First-principles data

Formula  System  Method  Remark  ETS − E(separated reactants) [eV]  ETS − EIS, with the adsorbed state as initial state (IS) [eV]  ETS(inhibited) − ETS(uninhibited), each at its best site [eV]
model SiOCH: methylated a-SiO₂, 2.8 Si-CH₃ nm⁻², 1.4 OH nm⁻²  reaction Ru(tmm)(CO)3 → Ru(tmm)(CO)2* + CO (Ru(tmm)(CO)3 = tricarbonyl(trimethylenemethane)ruthenium) at a full inhibitor layer of butyl(dimethylamino)dimethylsilane (bound by SiMe2(nBu)(NMe2) + H* → SiC6H15* + C2H7N; 0.7 per nm²), 1.45 nm² cell  rev-vdW-DF2//r2SCAN+rVV10  not checked against measurements; from a constrained structure, not a true saddle; one patch of a glass that a learned potential made; the slab may have a lower form  1.43  1.96  0.22